First-principles data

[r2SCAN+rVV10] a shorted capacitor of polar (Pca21) Hf0.5Zr0.5O2 (001) between W(110) electrodes, 8 cation planes thick, ordered alloy, bcc W strained to fit the film, abrupt single-domain model, polarization counted from cubic fluorite, with Zr in place of all the outermost cations at its top interface, polarized away from the top interface, at the interface that the polarization points toward (remark: not checked against measurements): distance from the film's outermost cations to the electrode's first plane = 2.55 Å, buckling of the electrode's first plane = 0.34 Å, Bader charge of the nearer half of the electrode = -0.09 e/nm², mean Bader charge of the film's outermost O = -1.26 e, greatest height of the film's O beyond its outermost cations = 0.90 Å
[r2SCAN+rVV10] bare TiN(100), Cl atom (bonded to W, and to Ti of the surface; Cl-W 2.56 Å, Cl-surface Ti 2.45 Å) of intact adsorbed WOCl4, coverage 0.86 per nm²: height above the adsorbate-free surface's top heavy atom = 2.4 Å